| compound | space group | case | method | result |
|---|---|---|---|---|
| Ni3S2 (trinickel disulphide) | R32, no. 155 | - | PBE | lowest optical phonon at the zone centre (negative if imaginary) 182.2 cm⁻¹ |
| HfZrPdPtSi2 | Pmc2_1, no. 26 | biaxial ε_∥ = +1.6%, (010) plane | PBEsol | computed band gap 0.00 eV |
| BaCu2PBr | I4mm | +3% biaxial strain in the (001) plane | PBE | lattice constant a 4.271 Å; lattice constant c 14.24 Å; density 4.798 g/cm³; mean distance to the nearest neighbour 2.731 Å; shortest distance from P to its first shell of neighbours 2.250 Å; longest distance from P to its first shell of neighbours 2.250 Å |
| ordered Si0.5Sn0.5 | Cm, no. 8 | biaxial ε_∥ = +1.5%, (001) plane | r2SCAN | longest distance from Si to its first shell of neighbours 2.628 Å; strain normal to the (001) plane -0.960 % |